With GGA-PBEsol, we obtain for Mg on In's site in zinc-blende InP in F-43m (charge -1) a distance from Mg to P (the 4 nearest P) of 2.52 Å and a stretching force constant between Mg and P (the 4 nearest P) of 4.2 eV/Å².